Calculated properties

[r2SCAN] monoclinic Fe5Co2Ni5 (C2/m): net magnetic moment = 1.79 μB per atom